LDA gives Ta3InC in Pm-3m a near-Fermi-level density of states (DOS, window half-width ≈ 0.2 eV) of 1.323 states/eV per atom, a modulus of rigidity (Hill average) of 20.85 GPa, a polycrystalline Young's modulus (Hill) of 60.67 GPa, an elastic stiffness coefficient c11 of 257.8 GPa, an elastic stiffness coefficient c12 of 207.0 GPa and an elastic stiffness coefficient c44 of 18.27 GPa.